Simulation summary

PET-MAD-S 1.6 (machine-learned potential) run on Mg2Cu4S3Se3 in P3m1 finished: shear modulus (VRH average) = 17.73 GPa, VRH Young's modulus = 48.87 GPa, c11 = 95.40 GPa, c12 = 53.79 GPa, c13 = 47.60 GPa, c33 = 111.9 GPa